DFT results

Pd6InBi(111) surface (No. 123) by DFT-r2SCAN → surface energy per unit area 1.29 J/m2